Simulation summary

According to ωB97X-D3(BJ), the transition state of the gas-phase reaction Ru(C2H5)Cp(CO)2 + SiH3OH → Ru(OSiH3)Cp(CO)2 + C2H6 (singlet path, step 2 of 2; second reactant: a molecular model of a lone silanol, in its smallest model; surface modeled: silica) has a r_Ru–C (bond cleaved in the reaction) of 3.61 Å, a Mayer bond order (MBO) of the Ru–C bond cleaved during the reaction of 0.03, a r_H–O (bond cleaved in the reaction) of 2.79 Å, a Mayer bond order (MBO) of the H–O bond cleaved during the reaction of 0.00, a Ru-O bond distance (bond that forms during the reaction) of 2.51 Å and a MBO of the Ru–O bond that forms in the reaction of 0.06.
According to optB88-vdW//rev-vdW-DF2, SiH3Cl adsorbed on Sc/Si-terminated ScSi(010) (axes c < a < b) (remark: the same calculation in rev-vdW-DF2 missed its lab check; some starts fell apart, so it may be short-lived) has an adsorption energy E<sub>ads</sub> (negative = bound) of -1.20 eV and an energy of formation from SiH<sub>4</sub>(g), HCl(g) and H<sub>2</sub>(g) of -1.99 eV.
At the r²SCAN on r²SCAN+rVV10 geometries level, an O atom (in C4H11O3Si; bonded to H and Si; accepting an H bond from O, donating an H bond to O) of the adsorbed product of the step O-Si(OEt)3* + H2O → O-Si(OH)(OEt)2* + EtOH (earlier: Si(OEt)4 binds at O-H and loses OEt as EtOH) on a-InGaZnO<sub>4</sub> (6.9 OH/nm²) (surface coverage 0.86 nm⁻²) (remark: one small patch, and a learned potential made the glass; the surface is metastable, as it has a lower form; the product may have lower forms) shows a Bader charge on O in the ground state of -1.51 e, a final-state Bader charge of O, including the core-hole charge of -1.08 e and a ΔN<sub>Bader</sub> of the adsorbate (core-hole state minus ground state, overestimates charge transfer) of 0.18.
At the r2SCAN meta-GGA level, vacancy-assisted W migration in gold dialuminide (Fm-3m) (Al-site substitutional–vacancy pair, vacancy also on the Al site) (remark: not checked against measurements; activation energies built on it missed their lab check) shows an activation energy for migration in three dimensions of 2.29 eV and a highest transition-state energy among the impurity hops, referenced to the ground-state impurity–vacancy complex of 2.29 eV.
According to GGA-PBEsol, wurtzite ZnO with hafnium substituted on 4.17% of cation sites and a compensating cation-vacancy concentration of 4.17% of cation sites (unstressed, one Zn<sub>44</sub>Hf<sub>2</sub>O<sub>48</sub> SQS, uniform polarity inversion across the flat-layer hexagonal state) (remark: not checked against measurements) has an energy barrier for polarization reversal of 84.1 meV per formula unit, a total energy change on polarization reversal with the dopant configuration frozen of 12.6 meV per formula unit and a P<sub>s</sub> = ΔP/2 along the c axis of 77.6 μC/cm2.
According to r2SCAN meta-GGA, an Au dopant on an In site in ordered In<sub>0.25</sub>Al<sub>0.75</sub>As (P-43m) (atomically ordered alloy) has a Q<sub>Bader</sub>(Au), q = -1 of -0.25 e and a Q<sub>Bader</sub>(Au), q = -2 of -0.31 e.
According to HSE06 hybrid DFT, a Si dangling bond (backed by two Si and one Ge, a centre of the Pb family) with added O near the interface of SiO<sub>2</sub> on fully strained Si<sub>0.75</sub>Ge<sub>0.25</sub>(001) (a<sub>∥</sub> = a_Si) (depth in Si<sub>0.75</sub>Ge<sub>0.25</sub> = 0.9 Å, relative to interface 1) (remark: one site in one model; a lower structure may be missing; the passivant also bonds to other atoms; includes a wider rearrangement of the stack; its rebonding leaves an atom further out short of a bond; this method missed its lab check) has an energy of the +1/0 transition level relative to the valence-band edge of Si<sub>0.75</sub>Ge<sub>0.25</sub> of 0.12 eV and an energy of the 0/-1 transition level relative to the valence-band edge of Si<sub>0.75</sub>Ge<sub>0.25</sub> of 0.88 eV.
At the r2SCAN meta-GGA level, a Sb dopant on a Mg site in ordered Mg<sub>0.125</sub>Zn<sub>0.875</sub>Se (F-43m) (atomically ordered alloy) shows a r<sub>min</sub>(Sb–Se), charge state q = 0 of 2.73 Å and an off-center distance of the Sb dopant, charge state 0 of 0.89 Å.